First-principles data

r2SCAN+rVV10 predicts that free-standing h-BN monolayer with one hexagonal ring removed and its 6 rim atoms each terminated with one H, plus one Co adatom (where it lands) has a minimum Co–H distance of 1.85 Å.